Compound & Space group & System & Functional & Remark & Result \\
\hline
GaN & - & vacancy–Ge complex (V_N–Ge_Ga), overall spin moment 0 μB when the defect charge is +2, 1 μB when it is +1, metastable arrangement when it is +1 & r2SCAN + one-dimensional multiphonon theory with HSE06 coupling & the pair isn't bound at some charges; such values missed their lab check badly, and real capture can be far faster & σp (direct multiphonon, 300 K, q = +1) 4.4e-20 cm² \\
baddeleyite-type HfO2 & - & H–S complex (H_i–S_O), 3-coordinate O site, mean O–Hf bond length 2.08 Å, spin-only moments 1 μB (charge +2) and 0 μB (charge +1) & HSE06 + one-dimensional multiphonon theory & it has rearranged away from the named sites; one charge is never the lowest (negative U); the host also self-traps holes; such values missed their lab check badly, and real capture can be far faster & σp (direct multiphonon, 300 K, q = +1) 6.3e-18 cm²; σp (direct multiphonon, 150 K, q = +1) 7.9e-19 cm²; σp (direct multiphonon, 450 K, q = +1) 1.6e-17 cm²; Cp (300 K, direct multiphonon capture, defect charge q = +1 before capture) 4.2e-11 cm³/s; local Arrhenius activation energy of the cross-section for capturing a hole at charge +1, near 300 K 0.07 eV \\
zinc-blende CSi & - & Cu dopant on a Si site (Cu_Si), total magnetic moment 3 μB for q = 0 and 2 μB for q = -1 & DD-r2SCAN + one-dimensional multiphonon theory with HSE06 coupling & the spin is unsure; the carrier changes its orbital on the way; from an extrapolated curve; other routes probably dominate; such values missed their lab check badly, and real capture can be far faster & direct MPE electron capture cross section at 300 K (initial charge 0) 2.9e-19 cm²; σp (direct multiphonon, 300 K, q = -1) 2.1e-21 cm² \\
monoclinic Ga2O3 & - & vacancy–Hf complex (V_Ga–Hf_Ga), Ga sites with 4 O ligands, mean bond length 1.84 Å, and 4 O ligands, mean bond length 1.84 Å, net spin moment 1 μB when the charge is -1 and 0 μB when it is -2, metastable geometry at charge -2 & DD-r2SCAN + one-dimensional multiphonon theory with HSE06 coupling & it has rearranged away from the named sites; one charge is never the lowest (negative U); such values missed their lab check badly, and real capture can be far faster & direct MPE electron capture cross section at 300 K (initial charge -1) 3.1e-20 cm² \\
SeZn & - & Ge dopant on a Zn site (Ge_Zn), total magnetic moment 0 μB for q = +2 and 1 μB for q = +1 & DD-r2SCAN + one-dimensional multiphonon theory with HSE06 coupling & from an extrapolated curve; other routes probably dominate; such values missed their lab check badly, and real capture can be far faster & direct MPE electron capture cross section at 300 K (initial charge +2) 2.8e-18 cm² \\
ordered Hf0.5Zr0.5O2 & Pc, monoclinic & H–vacancy complex (H_i–V_O), at an O site coordinated by 2 Hf and 1 Zr (mean distance 2.11 Å), magnetic moment 0 μB in charge state +3 and 1 μB in charge state +2 & HSE06 + one-dimensional multiphonon theory & one charge is never the lowest (negative U); the pair isn't bound at some charges; from an extrapolated curve; near or past the s-wave limit, so it only shows fast capture; such values missed their lab check badly, and real capture can be far faster & direct MPE electron capture cross section at 300 K (initial charge +3) 1.6e-14 cm²; direct MPE electron capture cross section at 150 K (initial charge +3) 1.3e-14 cm²; direct MPE electron capture cross section at 450 K (initial charge +3) 2.2e-14 cm²; Cn (300 K, direct multiphonon capture, defect charge q = +3 before capture) 1.4e-07 cm³/s; local Arrhenius activation energy of the electron-capture cross-section σn at about 300 K, trap charge +3 before capture 0.02 eV \\
β-N4Si3 & - & H–Ti complex (H_i–Ti_Si), overall spin moment 1 μB when the defect charge is -2, 0 μB when it is -3, metastable arrangement when it is -2 & HSE06 + one-dimensional multiphonon theory & a lower electronic state was found; the pair isn't bound at some charges; the repulsion is overstated; such values missed their lab check badly, and real capture can be far faster & direct MPE electron capture cross section at 300 K (initial charge -2) 4.9e-22 cm²; direct MPE electron capture cross section at 150 K (initial charge -2) 3.7e-24 cm²; direct MPE electron capture cross section at 450 K (initial charge -2) 6.1e-21 cm²; Cn (300 K, direct multiphonon capture, defect charge q = -2 before capture) 6.8e-15 cm³/s; local Arrhenius activation energy of the electron-capture cross-section σn at about 300 K, trap charge -2 before capture 0.17 eV \\
InGaZnO4 & P2/m & Si on Ga's site next to a vacancy of Ga, with its cations ordered, net spin 1 μB at charge -1 and 0 μB at charge -2, in a metastable form at charge -1 & r2SCAN + one-dimensional multiphonon theory with HSE06 coupling & one charge is never the lowest (negative U); from an extrapolated curve; near or past the s-wave limit, so it only shows fast capture; depends on where the coupling is taken; such values missed their lab check badly, and real capture can be far faster & σp (direct multiphonon, 300 K, q = -2) 7.5e-14 cm² \\
anatase TiO2 & I41/amd & Cr on Ti's site, net spin 2 μB at charge 0 and 3 μB at charge -1 & HISS + one-dimensional multiphonon theory with HSE06 coupling & the carrier changes its orbital on the way; the host also self-traps holes; from an extrapolated curve; other routes probably dominate; such values missed their lab check badly, and real capture can be far faster & σp (direct multiphonon, 300 K, q = -1) 9.5e-18 cm² \\